DFT results

β-Si3N4(0001) terminated with 6.0 NH2 and 6.0 NH groups per nm², reaction N-SiHCl2* + NH2 → N-SiHCl(NH2)* + Cl (ligand's substitution by a radical; following N-H* + SiHCl3 → N-SiHCl2* + HCl; the grafted Si is bonded to one NH of the surface), 1.50 nm² cell
functional: r2SCAN+rVV10
remark: not checked against measurements; a barrierless path may exist; a higher saddle may lie on the way; a lower path may exist
apparent barrier referenced to separated reactants: 0.11 eV
backward barrier from the adsorbed products: 1.14 eV
max(E_j − E_i) over all states i and later states j of the reaction path, including the desorbed state: 1.26 eV

the reaction Hf(NH3)F4* → Hf(NH2)F4* + H* on Hf/N-terminated HfN(100)
functional: rev-vdW-DF2
N–H distance in the transition state, breaking bond: 1.34 Å
ν‡ (magnitude of the imaginary frequency, fixed slab): 1310 cm⁻¹
q_Bader(ads) at the TS: -0.85 e
zero-point energy contribution to the forward activation barrier: -0.17 eV

[Ca(C2H4NO2)(OH)(H2O)5] species in an aqueous medium, capped trigonal prismatic, singlet, ligand bound by 1 carboxyl O; ligand, in any protonation state: glycinate
functional: B3LYP-D4/C-PCM with no outer waters
Ca-O(carboxy) bond length: 2.394 Å
Ca–O_OH distance: 2.302 Å
shortest calcium–water bond length: 2.406 Å
longest Ca–OH2 bond length: 2.626 Å

antiparallel bilayer in AbC BaC stacking made of CdI2-type ZnBr2 lying on SnSe2, sites lettered from the bottom, anions in capitals, strained to a common lattice
functional: optB86b-vdW
remark: not checked against measurements
VB edge position relative to E_vac on the upper side: -5.914 eV
E_C − E_vac,top: -5.266 eV

hydroxylated (0001) slab of wurtzite ZnO (bridging OH: 5.6 nm⁻²), surface O atom (bonded to 2 H and Zn; donating an H bond to O; 0.6 Å above the adsorbate-free surface's top heavy atom) beside intact adsorbed acetylacetone (enol), coverage 0.92 per nm²
functional: r2SCAN on r2SCAN+rVV10 geometries
remark: the slab has an unscreened polarization field; at best metastable, as a reacted form is lower; a bond of the surface opens
ground-state q_Bader(O): -1.33 e
Bader charge on O in the core-hole state, including the charge of the hole: -1.00 e

W(NtBu)2(NMe2)2 adsorbed on hydroxylated β-Ga2O3(010), with 5.8 terminal OH and 5.8 bridging OH per nm², coverage 0.49 per nm², intact
functional: r2SCAN+rVV10
remark: not checked against measurements; at best metastable, as a reacted form is lower in r2SCAN+rVV10
ΔE_ads (negative means binding): -1.57 eV

solid C16H41N3Si3 (SMILES CC(C)N=C(N(C(C)C)[Si](C)(C)C)N([Si](C)(C)C)[Si](C)(C)C), molecular crystal, space group P-1, 2 formula units per primitive cell
functional: rev-vdW-DF2
lowest optical phonon frequency at q = 0: 24 cm⁻¹

the transition state of the gas-phase protolysis IrCl(CO)3 + HI → IrI(CO)3 + HCl, singlet path
functional: ωB97X-D3(BJ)
absolute frequency of the imaginary mode: 382 cm⁻¹
Σq_Hirshfeld (atoms of reactant 1): 0.12 e

CoH(PF3)(a) → CoH(a) + PF3(a), CoSi2(110), Co/Si termination
functional: harmonic transition-state theory on RPBE//rev-vdW-DF2
log10 of the rate constant of the forward reaction in s⁻¹ at 200 °C: 8.0
log10 of the rate constant of the forward reaction in s⁻¹ at 300 °C: 8.9
log10 of the rate constant of the forward reaction in s⁻¹ at 400 °C: 9.5
base-10 logarithm of the per-site reverse rate constant in s⁻¹ at 300 °C and unit coverages: 2.0

α-cristobalite SiO2(101) with 4.9 single silanols per nm², reaction O-Mg(C5H5)* + H2 → O-MgH* + CpH (co-reactant's ligand exchange; following O-H* + MgCp2 → O-Mg(C5H5)* + CpH; the grafted Mg is bonded to one O and one OH of the surface), 1.63 nm² cell
functional: HSE06-D3(BJ)//r2SCAN+rVV10
computed E_gap (thin slab, incl. surface states, before reaction): 4.80 eV
top of the slab's occupied states referenced to vacuum before the step: -6.37 eV
slab LUMO energy relative to vacuum before the reaction step: -1.57 eV
computed band gap of the thin slab at the transition state (surface states included): 5.22 eV
computed electronic gap of the thin slab model with its surface states following the reaction and release of any volatile product: 6.01 eV
position of the slab's highest filled level on the vacuum scale following the reaction and release of any volatile product: -7.49 eV

C diffusion along the Si-terminated 3C-SiC(111)/Ir(111) coincidence interface, matched at 4:3 surface cells, rotated by 30°, SiC strained by 1.9% and 1.9%
functional: PBEsol
remark: the same calculation in r2SCAN missed its lab check; an idealized interface
E_seg relative to the most stable bulk Ir site (negative = bound): -0.71 eV

the gas-phase ligand exchange NiH(tmeda)Cl + AlH3 → NiH2(tmeda) + AlH2Cl, tmeda: tetramethylethylenediamine
functional: collision-limit rate theory on PW6B95-D3(BJ)//ωB97X-D3(BJ)
remark: not checked against measurements; no saddle was found, and the real rate may be far lower; a ground state's spin is unsure; needs a change of spin, so may be far slower; the pair may be trapped as a complex
upper limit on log10 of the high-pressure limiting rate coefficient in cm³ molecule⁻¹ s⁻¹ for the triplet channel at 100 °C: -9.4
upper limit on log10 of the high-pressure limiting rate coefficient in cm³ molecule⁻¹ s⁻¹ for the triplet channel at 200 °C: -9.3
upper limit on log10 of the high-pressure limiting rate coefficient in cm³ molecule⁻¹ s⁻¹ for the triplet channel at 300 °C: -9.3
upper limit on log10 of the high-pressure limiting rate coefficient in cm³ molecule⁻¹ s⁻¹ for the triplet channel at 400 °C: -9.3

wurtzite gallium(III) nitride, phosphorus-for-nitrogen substitution neighboring a lithium-for-gallium substitution, charge +1, spin 1/2, about C1 symmetry, nucleus: N with 1 Li at 1.88 Å and 3 Ga at 1.89 to 1.91 Å, 2.94 Å from the atom with the most spin, mean of 2 alike
functional: r2SCAN on HSE06 geometries
remark: this charge is never the stable one; in a test radical the isotropic part was over 25% off the all-electron value
isotropic part of the nitrogen-14 hyperfine tensor: 14.6 MHz
¹⁴N dipolar HFCC A_dip (A∥ = A_iso + 2A_dip): 4.59 MHz

4H-silicon carbide, arsenic-for-carbon substitution, 4H polytype, hexagonal (h) C site, charge +1
functional: PBEsol (partly with r2SCAN force constants) + T-matrix
remark: not checked against measurements; the defect's scattering is probably a little low; a charged defect's resonance can depend on the cell's size
f_res,min from the phonon scattering phase shifts, sharp or broad resonance: 5.1 THz

bare bixbyite In2O3(111), recoil ejection of In from the surface, kick along the outward normal to the In atom, which has 5 In-O bonds to the surface and lies 0.87 Å below the highest atom, 1.78 nm² cell at 0 K
functional: r2SCAN molecular dynamics
remark: not checked against measurements; it probably comes clear as an ion, and the cost of making it neutral is counted
estimated asymptotic outward kinetic energy of In for an initial recoil energy of 15.89 eV: 0.69 eV

Mg diffusion along the coincidence interface of Mo(001) with TiN(001), matched at 8:9 surface cells, rotated by 45°, TiN strained by -0.7% and -0.7%
functional: PBEsol
remark: the same calculation in r2SCAN missed its lab check; an idealized interface
E_seg relative to the most stable bulk Mo site (negative = bound): -0.81 eV

H_i in a-In-Ga-Sn-O (In:Ga:Sn = 4:1:1)
functional: HSE06
remark: a learned potential made the glass; not checked against measurements; in r2SCAN it would probably ionise first at most sites
standard deviation over sites of the lowest single-hop migration barrier for H moving between metal atoms, charge state -1: 0.40 eV

a free-standing (101) film of 6 cation layers cut from anatase (I41/amd) TiO2, 2×1 cell, bare, doped with 2 Y for Ti and 1 O vacancy per 39 Å² cell, dopants in the middle layers
functional: one-shot HSE06 on r2SCAN+rVV10 orbitals and geometries
remark: not checked against measurements; one-shot gaps come out too wide in this compound; the k-mesh can miss a band edge
depth of the conduction band minimum below the higher of the two surface vacuum levels: 4.02 eV
χ (surface with lower E_vac): 3.84 eV
computed energy gap (counting any surface states): 4.37 eV

otherwise H-covered Si(111), band of the Si-H stretch of SiH bonded to three Si (2 modes per cell) beside the reacting site before the step SiH2Cl2(g) → SiHCl2* + H* (at two neighbouring top atoms (bare Si and bare Si)), 1.2 nm² cell
functional: r2SCAN+rVV10
average length of the stretching bonds: 1.495 Å
axial component of the bond's Cartesian interatomic force constant: 15.9 eV/Å²

chlorinated rutile TiO2(110), with 2.6 terminal Cl and 2.6 bridging Cl per nm², C atom (bonded to 3 H and C) of intact adsorbed EtOH, coverage 0.87 per nm²
functional: r2SCAN on r2SCAN+rVV10 geometries
ground-state q_Bader(C): -0.05 e
Bader charge on C in the core-hole state, including the charge of the hole: -1.09 e
adsorbate's uptake of Bader electrons in response to core ionisation (overstates the charge transfer): 0.11

amorphous gallium-zinc oxide (5:1 Ga:Zn), H atom (of a hydroxyl; nearest O at 1.001 and 1.61 Å; its O has Ga at 1.89 Å (which has 5 O), Ga at 1.89 Å (4 O)) at interstitial H (charge -1; as a hydroxyl; nearest metals Ga at 2.4 Å, Ga at 2.5 Å, Ga at 2.5 Å, Ga at 2.6 Å and Zn at 2.6 Å)
functional: r2SCAN
remark: such values missed their lab check, which had only other elements; a learned potential made the glass; metals trap two of the electrons; includes a lasting rearrangement of the glass
quadrupolar coupling C_Q(²H): 0.185 MHz
asymmetry parameter η of the electric field gradient tensor: 0.17

sinoite (disilicon dinitride oxide), boron-for-silicon substitution neighboring an aluminum-for-silicon substitution, in its lowest form at each charge
functional: r2SCAN
remark: not checked against measurements
Ω_rel for q = +1 with E_F at the valence-band maximum: -4.4 Å^3
relaxation volume ΔV_rel of the +1 charge state, Fermi energy at the conduction band edge: 6.2 Å^3

surface reaction PtF6* + H* ⟶ PtF5* + HF* on the Pt(111) slab
functional: harmonic transition-state theory on r2SCAN+rVV10//rev-vdW-DF2
remark: the same calculation in rev-vdW-DF2 missed its lab check on barriers; the path may rise further; only an estimate, as no saddle converged
base-10 logarithm of the per-site forward rate constant in s⁻¹ at 200 °C and unit coverages: 6.7
base-10 logarithm of the per-site forward rate constant in s⁻¹ at 300 °C and unit coverages: 7.8
base-10 logarithm of the per-site forward rate constant in s⁻¹ at 400 °C and unit coverages: 8.6
base-10 logarithm of the per-site reverse rate constant in s⁻¹ at 300 °C and unit coverages: 0.1

diffusion of the pair of substitutional Cu and a vacancy on Si sites along the (011) twin boundary in MnP-type NiSi
functional: PBEsol
remark: not checked against measurements; a path might leave an antisite behind
E_m along [100]: 1.39 eV
minimum migration barrier over directions, relative to the bulk value: 0.25 eV
migration barrier in the easiest direction minus the bulk's, plus the segregation energy: -0.09 eV

hydroxylated monoclinic HfO2(-111) surface (2.3 terminal OH/nm², 2.3 bridging OH/nm²), Cl atom (in Cl4W; bonded to W, and to Hf of the surface; Cl-W 2.64 Å, Cl-surface Hf 2.59 Å) of the adsorbed product of the step O-H* + WCl5 → O-WCl4* + HCl, coverage 0.76 per nm²
functional: r2SCAN ΔSCF on r2SCAN+rVV10 geometries
remark: its lab check passed, but had no case like this; the product may have lower forms
Cl 2p3/2 binding energy (referenced to the vacuum level of the adsorbate-free surface, calibrated to one measured line): 203.64 eV

niobium disilicide in No. 180, interstitial phosphorus diffusion, on the way P takes a site of Si and pushes that atom out, in the fastest direction, along [001], under 1 bar each of PH3 and H2, as if the solution stayed dilute and no compound formed
functional: r2SCAN + harmonic transition-state theory
remark: not checked against measurements; one saddle of the network is mostly a move of host atoms, with an assumed prefactor
common logarithm of the permeability coefficient in atoms per metre per second at 100 °C: -28.0
common logarithm of the permeability coefficient in atoms per metre per second at 400 °C: -5.6
common logarithm of the permeability coefficient in atoms per metre per second at 800 °C: 5.0

surface reaction Al(CH3)2Cl(a) → Al(CH3)2(a) + Cl(a) on the Al termination of Al3Ta(110) in the presence of 17.2 preadsorbed Al atoms per nm², 1.4 nm² cell
functional: optB88-vdW//rev-vdW-DF2
remark: the same calculation in rev-vdW-DF2 missed its lab check on clean surfaces' barriers; the clean surface was searched harder than the layer; the clean surface's value is doubtful
ΔE_TS relative to the clean surface (gas-phase reference for both): 0.10 eV

rutile germania, gadolinium-for-germanium substitution
functional: r2SCAN with HSE06 band edges
remark: a further charge may be stable; this method missed its lab check
maximum stable charge state, q_max: 0.00 e
lowest charge state that is stable: -1 e

the reactant complex of the gas-phase protolysis Al(CH3)2Cl + (CH3)3CNH2 → Al((CH3)3CNH)(CH3)2 + HCl, singlet
functional: ωB97M-V//ωB97X-D3(BJ)
remark: not checked against measurements
relative enthalpy ΔH at 298 K (isolated reactants taken as zero): -128.4 kJ mol⁻¹

V_Ga near the interface of HfO2 with the (110) face of GaAs, 5.0 Å into the GaAs from interface 2, the lower (110) face of GaAs against HfO2, at a site bonded to 4 As
functional: HISS
remark: one site in one model; the defect moves or rebonds away from this site; the same calculation in HSE06 missed its lab check
E(+3/+1) − E_V, with E_V of GaAs: 0.15 eV
E(+1/-2) − E_V, with E_V of GaAs: 0.63 eV

free-standing single-layer graphene, one impact of a neutral 5 eV F atom, incident along the normal, aimed at a point 0.1 Å from the highest C atom, on a line that passes 0.10 Å from C at the top and 1.36 Å from C at the top, slab at 0 K, at the moment of the greatest force on the projectile
functional: r2SCAN+rVV10 on r2SCAN geometries
remark: not checked against measurements; one trajectory, not a mean
potential energy U, with U = 0 for the slab at rest and the projectile infinitely far away: 3.03 eV

polar orthorhombic (Pca21) HfO2 with Ca on 6.25% of the cation sites and compensating vacancies on 3.12% of the O sites, (111) film at -2% biaxial strain, one quasi-random Hf30Ca2O62 cell, uniform polarization reversal with oxygen crossing the cation planes, through Pbcm
functional: PBEsol
remark: the same calculation in r2SCAN+rVV10 missed its lab check; real films switch at far lower fields
theoretical intrinsic coercivity from the steepest slope of the polarization-reversal path, forward: 17.4 MV/cm
backward-switching intrinsic E_c, from the steepest gradient of the energy–polarization path: 19.6 MV/cm